First-principles data

Calculations on SnRh6Mo (P4/mmm) with DFT-HSE06 yield a calculated bandgap energy of 0.00 eV.
Calculations on Zn4Pt3Rh (P4/mmm) with vdW-DF-C09 yield a calculated bandgap energy of 0.00 eV.
With rev-vdW-DF2, we obtain for KTlPb2Br6 (R3) a calculated bandgap energy of 2.76 eV.
With r2SCAN+D3(BJ), we obtain for BaHfN2O8 (C2/m) a calculated bandgap energy of 3.71 eV.